Simulation summary

cubic MgO2 / DFT (PBE) / V/N: 9.8 Å3/atom
Cl2IPSb2, freestanding sheet / rev-vdW-DF2 / E_vac − E_VBM: 5.13 eV
HFeSe2 (P-1), at 6 GPa / DFT-LDA / density of states N(E) averaged over approximately E_F ± 0.4 eV: 0.462 states/eV per atom
W4S3Se5 (P3m1), -2% biaxial strain in the (0001) plane / optB88-vdW / calculated minimum direct band gap: 1.495 eV